Simulation summary

When one impact of a neutral 50 eV Ar atom on bare Si(100), with buckled dimers (p(2×2)) (incident at 75° from the normal, on a line that passes 0.90 Å from Si at the top and 1.96 Å from Si 0.7 Å below the top, slab at 0 K, depths below the host's highest atom, negative above it) is calculated with r2SCAN molecular dynamics (remark: one trajectory, not a mean), the ΔE_pot at 0.8 fs is 0.00 eV, the ΔE_pot at 5 fs is 0.07 eV, the ΔE_pot at 9.2 fs is 0.26 eV, the ΔE_pot at 13.4 fs is 0.52 eV, the ΔE_pot at 17.6 fs is 0.63 eV and the ΔE_pot at 21.8 fs is 0.48 eV.